DFT results

According to r2SCAN, averaged at 300 K, over all directions, rock salt YN (space group Fm-3m, No. 225) has a mean hole mass of 0.51 mₑ.
According to GGA-PBEsol, Y₂CH (space group R-3m, No. 166) has a bulk modulus of 84 GPa.
At the r2SCAN, at 300 K with vibrations level, Sc₂Cu₁₇ (space group P6₃/mmc, No. 194) shows a volume at 300 K with vibrations by r2SCAN of 13.07 Å³ per atom.
At the r2SCAN+rVV10 level, ThNiSn (space group F-43m) shows an energy of formation of -0.73 eV/atom.